1. CaAg<sub>2</sub>V<sub>4</sub>O<sub>12</sub> (101) (P4/nbm, #125): r2SCAN E<sub>surf</sub> 0.6 J m⁻²
2. HfPt<sub>7</sub>Cu (P312, #149): r2SCAN G-modulus 77 GPa, Young's modulus 209 GPa
3. PbHg<sub>10</sub>TcTe<sub>4</sub>S<sub>8</sub> (P1, #1): r2SCAN+rVV10 G-modulus 10 GPa, Young's modulus 26 GPa
4. Ba<sub>2</sub>FeS<sub>4</sub> (P2<sub>1</sub>/m, #11): r2SCAN+rVV10 crystallographic density D<sub>x</sub> 4.23 g/cm^3, decomposition energy (negative if stable) 25 meV atom⁻¹, cohesion energy 4.73 eV per atom, electronic density of states at the Fermi level N(E<sub>F</sub>) 0.29 per eV per atom
5. CsLa(CO<sub>3</sub>)<sub>2</sub> (C2/c, #15): r2SCAN mean atomic volume 16 Å³/atom
6. MgTi<sub>4</sub>C<sub>2</sub>N<sub>3</sub> (P6<sub>3</sub>/mmc, #194): r2SCAN net magnetization 0.0 μB/atom
7. LaPd (Cmcm, #63): r2SCAN net magnetization 0.0 μB/atom
8. Fe<sub>3</sub>CrV<sub>4</sub>O<sub>16</sub> (C2, #5): r2SCAN+U mean atomic volume 12 Å³/atom